Calculated properties

| formula | symmetry | case | method | remark | result |
|---|---|---|---|---|---|
| Hf7IrPd16Sn8 | Fm-3m | - | r²SCAN | - | theoretical density 12.19 g/cm³; energy relative to the most stable decomposition products 129 meV per atom; cohesive energy per atom 5.11 eV per atom; N(EF) 0.37 per eV per atom |
| Tm5MgIn3 | P6_3/mcm | (11-22) surface | r²SCAN | - | surface energy per unit area 1.2 J/m^2 |
| Y2Ni | C2/m | (20-1) surface | r²SCAN | on (20−1), C next to Y, H to Ni and Y | r2SCAN CH4(g) dissociative chemisorption barrier 0.742 eV; r2SCAN dissociative adsorption energy of CH4 (adjacent fragments) -0.67 eV; energy of the CH4 dissociation transition state with the r2SCAN functional 0.74 eV |
| SrErAuTe3 | Cmcm | H_i center | r2SCAN+rVV10, against HSE06's band edges | 4f levels left out | donor energy level below the bottom of the conduction band 0.77 eV; acceptor CTL w.r.t. VBM 0.46 eV; depth of the deepest CTL from the closest band edge 0.46 eV |
| Li3AgSn | R3m | - | r2SCAN+rVV10 | - | atomic volume 17 Å³/atom |
| Pb3As2 | R-3m | Vac_Pb^0 center, Pb-rich conditions | r2SCAN+rVV10 | - | E_form 1.0 eV |
| zinc-blende Ge0.5Si0.5 | - | - | derived from HSE06, and from the study of doping limits (r2SCAN, against HSE06's band edges) | - | separation of the n-type and p-type Fermi-level pinning energies 3.28 eV |
| AgPtAsS2 | Cmc21 | - | r2SCAN+rVV10 | - | E_f -0.4 eV per atom |